Calculated properties

ordered Hf0.5Zr0.5O2 in I-4m2, No. 119, -1.5% isotropic strain within the (001) plane by LDA -> theoretical min. direct gap 4.353 eV
AlInZn3Se3S3 in P1, No. 1 by PBEsol+D3(BJ) (remark: doubtful: it includes the strain energy of another functional's geometry) -> ΔE_f -0.72 eV/atom
YPt3P in P4mm, -3% biaxial strain in the (001) plane by HSEsol -> near-Fermi-level density of states (DOS, window half-width ≈ 0.2 eV) 0.274 states/eV per atom, energy difference ΔE with respect to the unstrained lattice 33.76 meV/atom, half-trace of the in-plane stress tensor (compression negative) -11.60 GPa
Pd3W in I4/mmm, No. 139, under uniaxial strain of +2% in the [110] direction by r2SCAN -> lattice parameter along the a axis 3.882 Å, c 7.899 Å, crystal density 14.04 g/cm^3, avg. NN distance r_NN 2.714 Å, minimum distance from Pd to its nearest neighbors 2.714 Å, largest Pd–ligand distance in the first coordination shell 2.775 Å
AgPS3 in Immm, No. 71 by HSE06 -> theoretical min. direct gap 2.269 eV
Ni5AuSn6 in R-3 by PBEsol+DMFT -> largest paramagnetic-state d-shell local moment at long times 0.070 Bohr magnetons, maximum instantaneous local moment of a d shell 0.975 Bohr magnetons, mass enhancement m*/m 1.202
SnInPd3Se2 in R-3m, No. 166 by PBEsol -> average volume per atom 19.3 Å³ per atom
vanadium diantimonide in I4/mcm, No. 140 by SCAN -> near-Fermi-level density of states (DOS, window half-width ≈ 0.2 eV) 0.720 states/eV per atom
Ca2MgF6 in P-31m, No. 162 by HLE17 -> theoretical VBM–CBM gap 8.85 eV
Ag2CuSbS4 in I-42m by MS-B86bl -> near-Fermi-level density of states (DOS, window half-width ≈ 0.2 eV) 0.074 states/eV per atom
gallium(III) selenide in Cmc2_1, No. 36 by vdW-DF3-opt1 -> ΔE_f -0.48 eV/atom [observed: Ga2Se3 (phase not stated): formation enthalpy = -406 kJ/mol, or -0.841 eV/atom (298 K, emf cell)]
AlGa2BAs4 in I-42m, No. 121 by PET-OMAD-S (machine-learned potential) -> arithmetic mean of the Voigt and Reuss shear moduli 47.14 GPa, Young's modulus (Voigt–Reuss–Hill average) 117.5 GPa, stiffness matrix element C11 122.4 GPa, stiffness matrix element C12 57.05 GPa, stiffness matrix element C13 54.98 GPa, stiffness matrix element C33 115.7 GPa
InFrO2 in I-42d, No. 122 by SCAN+rVV10 -> ΔE_f -1.70 eV/atom
SrLiAs in P4/nmm, No. 129 by PBEsol (remark: doubtful) -> mean clamped-ion dielectric constant 10.25, lattice thermal conductivity (κ_xx + κ_yy + κ_zz)/3 at 300 K 5.127 W/m-K, in-plane (⊥ c) lattice thermal conductivity at 300 K 5.817 W/m-K, c-axis phonon thermal conductivity κ_ph at T = 300 K 3.746 W/m-K, average κ_L at 300 K (isotopically pure) 5.287 W/m-K, long-wavelength index of refraction (isotropic average) 3.202
Li3Rh6Si2Ge in Immm by PBEsol -> longitudinal acoustic velocity (polycrystalline average) 6.329 km s⁻¹, transverse wave speed c_T in a polycrystalline solid 3.585 km s⁻¹, elastic-constant Debye temperature T_D 519.1 K
TiHfGe2O8 in I-4, No. 82, at 2 GPa by r2SCAN (remark: without LO-TO splitting) -> highest phonon wavenumber at q = 0 (without LO–TO splitting) 815 cm⁻¹